Computed values

## orthorhombic Pt-Au compound PtAu5 (Cmmm, orthorhombic), -3.6% isotropic strain within the (100) plane
r2SCAN results
lowest optical phonon at the zone centre (negative if imaginary): 63.02 cm⁻¹